Simulation summary

potassium plutonium fluoride (K2PuF7) (space group C2/c)
functional: r2SCAN+U
net magnetization: 0.23 T